Hf4Co3Au (No. 6), using the Hf4Pt3Au cell parameters by HISS => density of states within about 0.2 eV of the Fermi level 0.532 states/eV per atom
Cs2PdNiH6 (No. 164) by OFR2 => energy of formation -0.24 eV/atom
Pb3SSe2 (No. 164), biaxially strained by -1.5% in the (0001) plane by DFT (r2SCAN) => calculated smallest direct gap 0.610 eV
LiBGeS4 (No. 82) by hybrid DFT (HSE06) => mean electron mass 1.26 m_e
Ba2TiPbO6 (No. 123) by DFT (r2SCAN) => calculated smallest direct gap 0.709 eV
C6H4S4 (P-1) by PBEsol+D3 => calculated smallest direct gap 1.776 eV
LiBa2CuP2 (No. 187) by DFT (r2SCAN) => hole mass (harmonic mean over directions) 0.227 m_e
KLiZnTe2 (No. 119) by hybrid DFT (HSE06) => calculated band gap 2.48 eV
C8H7BrSe2 (No. 2) by rVV10 => energy of formation 0.02 eV/atom
CaRhO6Br (No. 149) by MACE-MPA-0+D3(BJ) (machine-learned potential) => energy of formation -1.03 eV/atom
LaCuAuGe2 (No. 119) by DFT-PBEsol => lowest optical phonon at the zone centre (negative if imaginary) 26.09 cm⁻¹
W3S2Se2Te2 (P3m1), at 1.5 GPa by rev-vdW-DF2 => mean electron mass 0.56 m_e
SrMgSCl2 (No. 10) by r2SCAN+rVV10 => volume 24.5 Å³/atom
MgHg2Be2Te5 (Imm2) by DFT (r2SCAN) => mean electron mass 0.13 m_e
Mo6C5 (No. 12), using the Nb6C5 cell parameters by DFT-PBEsol => bulk modulus 145 GPa
LaYCu4Si4 (Cmmm) by r2SCAN+rVV10 => density of states within about 0.2 eV of the Fermi level 0.237 states/eV per atom